First-principles data

C3 Ge1 Si3 Sn1 (P3m1)
functional: GGA-PBE
DOS near E_F (about ±0.2 eV): 0.145 states/eV per atom

titanium nitride, on the lattice of InN
functional: GGA-PBEsol
DOS near E_F (about ±0.2 eV): 0.640 states/eV per atom
average band velocity magnitude at E_F: 5.105 10⁵ m/s
shear modulus (VRH average): 56.61 GPa
Hill Young's modulus E_H: 126.4 GPa
elastic tensor component C11: 78.32 GPa
elastic tensor component C12: 43.27 GPa
observed: unstrained TiN (NaCl type, Fm-3m): Young's modulus 390 GPa; unstrained TiN (cubic, Fm-3m): shear modulus 192 GPa

CsScBr2Cl (P4/mmm), +2.25% biaxial strain in the (110) plane
functional: r²SCAN
DOS near E_F (about ±0.2 eV): 0.558 states/eV per atom

HfZrGe2 (Cmmm), at 5 GPa
functional: GGA-PBE
DOS near E_F (about ±0.2 eV): 0.414 states/eV per atom
average band velocity magnitude at E_F: 4.525 10⁵ m/s